Calculated properties

According to rev-vdW-DF2, Rh7Nb (space group Fm-3m, No. 225) has an E_f of -0.23 eV per atom.
According to PBEsol, Sr4PbTe5 (space group I4/m) has a V/N of 35.6 A^3/atom.